Calculated properties

Compound	Case	Functional	Remark	Result
OH-terminated wurtzite ZnO(0001) with a bridging hydroxyl density of 5.6 nm⁻²	reaction Ru(EtCp)2 → Ru(EtCp)* + EtCp* (Ru(EtCp)2 = bis(ethylcyclopentadienyl)ruthenium), at a gas pressure of 10 Pa, in a 1.08 nm² simulation cell	transition-state theory on optB88-vdW//r2SCAN+rVV10	r2SCAN+rVV10 missed its lab check on sticking probabilities; crowded by its periodic images; the polar slab has an unscreened field; the saddle covers only part of the step	Arrhenius E<sub>a</sub> of the reaction from the adsorbed state at 250 °C 1.49 eV; log10[k(250 °C)/s⁻¹] for the adsorbed precursor state reacting -1.3; lg(k<sub>rev</sub>/s⁻¹), T = 250 °C 1.6; log₁₀ of the forward reaction rate per surface site (s⁻¹) at 250 °C, back reaction ignored -4.2
amorphous HfO<sub>2</sub> with 6.7 OH/nm²	trimethylindium adsorbed on a full inhibitor layer of butanethiol (bound by BuSH + OH* → C4H9S* + H2O; 3.3 per nm²), less one molecule per cell,, simulation cell cross-section 1.19 nm²	transition-state theory on rev-vdW-DF2//r2SCAN+rVV10	not checked against measurements; one patch of a glass that a learned potential made; with estimated vibrations	Arrhenius activation energy of molecular desorption at 250 °C 0.85 eV; 150 °C rate constant for desorption as the intact molecule, as log10(k/s⁻¹) 8.7; 250 °C rate constant for desorption as the intact molecule, as log10(k/s⁻¹) 10.7; 350 °C rate constant for desorption as the intact molecule, as log10(k/s⁻¹) 12.0
Ru (0001), bare	dimethylbis(methylcyclopentadienyl)hafnium adsorbed on a full inhibitor layer of butanethiol (bound by BuSH → C4H9S* + ½ H2; 5.7 per nm²), less one molecule per cell,, at a gas pressure of 10 Pa, in a 1.57 nm² simulation cell	transition-state theory on optB88-vdW//r2SCAN+rVV10	not checked against measurements; with estimated vibrations	log₁₀ of the equilibrium fractional surface coverage of the undissociated molecule at 250 °C, reactions excluded -6.3
Cu (111), bare	HfCl4 adsorbed on a full inhibitor layer of 1,3-diisopropylimidazol-2-ylidene (bound by IiPr → IiPr*; 1.3 per nm²), simulation cell cross-section 1.48 nm²	transition-state theory on rev-vdW-DF2//r2SCAN+rVV10	not checked against measurements; it binds more strongly between the inhibitors; rates may be too high at low temperature; with estimated vibrations	150 °C rate constant for desorption as the intact molecule, as log10(k/s⁻¹) 12.3
W (110), bare	bis(diethylamino)silane adsorbed on a full inhibitor layer of butanethiol (bound by BuSH → C4H9S* + ½ H2; 6.1 per nm²), less one molecule per cell,, at a gas pressure of 10 Pa, in a 1.48 nm² simulation cell	transition-state theory on rev-vdW-DF2//r2SCAN+rVV10	not checked against measurements; the reference layer relaxed to a lower form; with estimated vibrations	log₁₀ of the equilibrium fractional surface coverage of the undissociated molecule at 250 °C, reactions excluded -10.4
Si-OH/Ge-H-terminated Si<sub>0.5</sub>Ge<sub>0.5</sub>(100), every dimer having OH on its Si and H on its Ge, on alternate sides of the row	reaction O-H* + MoO2Cl2 → O-MoO2Cl* + HCl at a full inhibitor layer of (dimethylamino)trimethylsilane (bound by SiMe3(NMe2) + H* → SiC3H9* + C2H7N; 3.3 per nm²), less one molecule per cell,, simulation cell cross-section 1.22 nm²	r2SCAN+rVV10	one random arrangement of the alloy	TS bond length of the reacting H–Cl pair 1.43 Å; TS bond length of the reacting Mo–O pair 1.98 Å; TS bond length of the reacting O–H pair 1.37 Å; TS bond length of the reacting Mo–Cl pair 2.78 Å
Co (0001), bare	reaction MoO2Cl2 → MoOCl2* + O* at a full inhibitor layer of butylphosphonic acid (bound by BuPO3H2 → PC4H10O3* + ½ H2; 5.4 per nm²), less one molecule per cell,, simulation cell cross-section 1.47 nm²	r2SCAN+rVV10	not checked against measurements; the inhibitors move aside, over an unknown barrier	reaction energy before product desorption, relative to the separated reactants -1.37 eV
a-Si<sub>3</sub>N<sub>4</sub> with 4.3 NH<sub>2</sub>/nm² and 4.3 NH/nm²	reaction N-H* + Mn(iPr-amd)2 → N-Mn(iPr-amd)* + HiPr-amd (Mn(iPr-amd)2 = bis(N,N'-diisopropylacetamidinato)manganese), simulation cell cross-section 2.33 nm²	HSE06-D3(BJ)//r2SCAN+rVV10	r2SCAN+rVV10 missed its lab check on barriers; a higher saddle may lie on the way; its edge-sharing tetrahedra may be unusually reactive; one patch of a glass that a learned potential made; the slab has a lower form	transition-state energy relative to the separated reactants -1.30 eV
4H-SiC(0001), with one H on each top Si atom	reaction Ru(PhEt)(Et-chd) → Ru(PhEt)* + Et-chd (Ru(PhEt)(Et-chd) = (1-ethyl-1,4-cyclohexadiene)(ethylbenzene)ruthenium), 0.98 nm² cell, gas at 10 Pa	transition-state theory on HSE06-D3(BJ)//r2SCAN+rVV10	r2SCAN+rVV10 missed its lab check on sticking probabilities; a lower path may exist; a structure isn't fully relaxed; crowded by its periodic images; on the hexagonally stacked one of this polytype's two terraces; the saddle may be that of another motion	log10 of the net rate per site in s⁻¹ at 150 °C, ignoring competing reactions -10.4; log10 of the net rate per site in s⁻¹ at 250 °C, ignoring competing reactions -8.4; log10 of the net rate per site in s⁻¹ at 350 °C, ignoring competing reactions -7.1; log10 of the net rate per site in s⁻¹ at 450 °C, ignoring competing reactions -6.1
pristine TiN(100)	Mo(CO)6 adsorbed on a full inhibitor layer of ethanol (bound by EtOH → C2H5O* + ½ H2; 6.7 per nm²), at a gas pressure of 10 Pa, in a 1.78 nm² simulation cell	transition-state theory on rev-vdW-DF2//r2SCAN+rVV10	not checked against measurements; its electronic state is in doubt; with estimated vibrations	log₁₀ of the equilibrium fractional surface coverage of the undissociated molecule at 250 °C, reactions excluded -10.7
dried amorphous SiO<sub>2</sub> with 1.4 × 10¹⁴ free OH/cm² and strained, exposed surface Si	H2 adsorbed on a full inhibitor layer of aniline (bound by aniline → C6H6N* + H*; 1.4 per nm²), simulation cell cross-section 1.45 nm²	r2SCAN+rVV10	one patch of a glass that a learned potential made; the slab has a lower form	minimum H(molecule)–O(surface) distance 2.62 Å; Bader net charge of the adsorbate 0.00 e
Si(110):H with one Si–H bond per top-layer atom	reaction Si-H* + Hf(MeCp)2Me(OMe) → Si-Hf(MeCp)2Me* + MeOH (Hf(MeCp)2Me(OMe) = methoxo(methyl)bis(methylcyclopentadienyl)hafnium), simulation cell cross-section 1.25 nm²	HSE06-D3(BJ)//r2SCAN+rVV10	not checked against measurements	reaction energy before product desorption, relative to the separated reactants 0.96 eV; energy of the separated products relative to the separated reactants 1.35 eV; ΔE<sub>r</sub> for non-interacting reactants going to non-interacting products, with the surface annealed 0.94 eV; E<sub>des</sub> of the gaseous product 0.39 eV